Computed values

Q: What does r²SCAN+rVV10 give for TlAcSe2 (R-3m)?
A: The hole mass (in the ab plane) is 0.45 m_e and the hole mass (along c) is 0.27 m_e.

Task: estimate the r²SCAN+rVV10 result for CsTl2SrCl5 (Immm).
Answer: hole mass (along c) 0.50 m_e, hole mass (along b) 2.8 m_e and hole mass (along a) 5.8 m_e

Task: estimate the DFT-r2SCAN result for Sb2OSe2 (Cmc21).
Answer: hole mass (along c) 0.53 m_e, hole mass (along b) 0.56 m_e and hole mass (along a) 0.64 m_e

Task: estimate the DFT-r2SCAN result for Rb₄B₉S₉ (P-1).
Answer: hole mass (at 11° from [10−1]) 3.7 m_e and hole mass (at 24° from [110]) 8.5 m_e

Q: What does r²SCAN+rVV10 give for Rb₃AgPu₂S₆ (C2/m)?
A: The hole mass (at 8° from [10−1]) is 1.7 m_e, the hole mass (along b) is 3.0 m_e and the hole mass (along [101]) is 17 m_e.

Task: estimate the DFT-r2SCAN result for KVO₂(SO₄)·H₂O (P2₁2₁2₁).
Answer: hole mass (along a) 2.7 m_e

Task: estimate the r²SCAN+rVV10 result for C₁₂H₁₈N₄O₆U (P-1).
Answer: hole mass (along a) 6.0 m_e and hole mass (at 13° from [01−1]) 24 m_e

Q: What does r²SCAN+rVV10 give for CsMg₄Sb₂As (P4/mmm)?
A: The hole mass (in the ab plane) is 0.66 m_e and the hole mass (along c) is 1.4 m_e.

Q: What does r²SCAN+U give for Ba₂FeScO₅ (P2₁/m)?
A: The hole mass (at 2° from a) is 2.6 m_e, the hole mass (along b) is 3.8 m_e and the hole mass (at 2° from the normal to the ab plane) is 5.4 m_e.

Task: estimate the DFT-r2SCAN result for NaAu(IO3)4 (P1).
Answer: hole mass (at 6° from c) 4.0 m_e, hole mass (at 2° from the normal to the ac plane) 8.3 m_e and hole mass (at 12° from a) 22 m_e

Task: estimate the DFT-r2SCAN result for AgBi₂ScS₅ (Cmc2₁).
Answer: hole mass (along c) 1.3 m_e, hole mass (along a) 1.5 m_e and hole mass (along b) 7.2 m_e

Task: estimate the r²SCAN+rVV10 result for NaHoSe₂ (R-3m).
Answer: hole mass (in the ab plane) 0.53 m_e and hole mass (along c) 2.9 m_e

Task: estimate the DFT-r2SCAN result for Ba(NH₂)₂ (I4₁/amd).
Answer: hole mass (in the ab plane) 0.78 m_e and hole mass (along c) 20 m_e

Task: estimate the r²SCAN+U+rVV10 result for RbZn₂MnCl₈ (P-1).
Answer: hole mass (at 21° from the normal to the bc plane) 2.4 m_e, hole mass (at 19° from b) 3.2 m_e and hole mass (at 14° from [1−11]) 5.5 m_e

Task: estimate the r²SCAN+rVV10 result for C₅H₆AgNO₃ (P2₁).
Answer: hole mass (along b) 7.0 m_e and hole mass (at 2° from [101]) 11 m_e

Q: What does DFT-r2SCAN give for BaAuPuS₃ (Cmcm)?
A: The hole mass (along c) is 0.63 m_e, the hole mass (along a) is 1.4 m_e and the hole mass (along b) is 5.9 m_e.